Calculated properties

Within HSE, a nearest-neighbor As_Si–P_Si pair in α-quartz silica in P3221, No. 154 (charge -1, spin 1/2, about C1 symmetry) (remark: this charge is never the stable one) is found to have a summed spin population Σρ(As) of 0.69 electrons, a summed spin population Σρ(O) of 0.29 electrons, a summed spin population Σρ(P) of 0.00 electrons and a summed spin population Σρ(Si) of 0.02 electrons.